According to PBEsol, rhombohedral Al3In2N3P2 (space group R3m) (-3% uniaxial strain along [0001]) has a DOS within ~0.2 eV of E_F of 0.076 states/eV per atom, a strain-induced change in total energy of 10.01 meV/atom and an applied uniaxial stress (σ > 0 for tension) of -6.656 GPa.

According to LDA, NiAs-type VS (space group P63/mmc) has a DOS within ~0.2 eV of E_F of 0.701 states/eV per atom and a mean carrier speed at the Fermi energy of 3.824 10⁵ m/s.

According to PBEsol, tetragonal CuIr3Ni2 (space group P4mm) has a DOS within ~0.2 eV of E_F of 1.437 states/eV per atom.

At the r2SCAN level, monoclinic Ni5Si (space group C2/m) shows a DOS within ~0.2 eV of E_F of 0.894 states/eV per atom, a spin polarization near E_F of -51.70 % and a largest local magnetic moment (spin contribution) of 0.426 μ_B.

According to PBEsol, L21 InNi2U (+3.6% biaxial strain in the (001) plane, other dimensions held) has a DOS within ~0.2 eV of E_F of 1.681 states/eV per atom, a mean carrier speed at the Fermi energy of 1.683 10⁵ m/s, a strain-induced change in total energy of 42.22 meV/atom and a mean in-plane normal stress in the tension-positive convention of 10.54 GPa.

At the PBEsol level, rhombohedral Ag3Cu2NiSn2 (space group R3m) shows a DOS within ~0.2 eV of E_F of 0.330 states/eV per atom.

At the HSE06 level, CoAu2Ni2 (space group I4mm) shows a DOS within ~0.2 eV of E_F of 0.221 states/eV per atom, a spin polarization near E_F of -19.92 % and a largest local magnetic moment (spin contribution) of 1.910 μ_B.

According to PBEsol+SOC, tetragonal La2Pd2Sn (space group P4/mbm) (on the lattice of U2Pd2Sn) has a DOS within ~0.2 eV of E_F of 0.615 states/eV per atom.

According to r2SCAN, infinite-layer SrCuO2 (space group P4/mmm) (-3.6% biaxial strain in the (100) plane) has a DOS within ~0.2 eV of E_F of 0.175 states/eV per atom, a mean carrier speed at the Fermi energy of 6.827 10⁵ m/s, a strain-induced change in total energy of 26.11 meV/atom and a mean in-plane normal stress in the tension-positive convention of -9.520 GPa.

According to LDA, orthorhombic IrMgSn2 (space group Cmcm) (-1.5% uniaxial strain along [001]) has a DOS within ~0.2 eV of E_F of 0.301 states/eV per atom.

According to HSE06, rhombohedral AgIn2Ni2Pd3 (space group R3m) has a DOS within ~0.2 eV of E_F of 0.401 states/eV per atom.

At the PBEsol level, trigonal CGaMoTi (space group P-3m1) (on the lattice of MoCrGaC) shows a DOS within ~0.2 eV of E_F of 0.296 states/eV per atom.

At the MN12-L level, tetragonal Hf4PdPt (space group P4/mmm) shows a DOS within ~0.2 eV of E_F of 0.525 states/eV per atom.

According to PBEsol, cubic CGaTi3 (space group Pm-3m) has a DOS within ~0.2 eV of E_F of 0.604 states/eV per atom.

According to HSE06, orthorhombic scandium digermanide (ScGe2) (space group Cmcm) (-1.6% biaxial strain in the (001) plane) has a DOS within ~0.2 eV of E_F of 0.294 states/eV per atom, a strain-induced change in total energy of 5.159 meV/atom and a mean in-plane normal stress in the tension-positive convention of -3.040 GPa.

At the HSE03 level, monoclinic PtS4Ta (space group P2/m) (at 2 GPa) shows a DOS within ~0.2 eV of E_F of 0.465 states/eV per atom.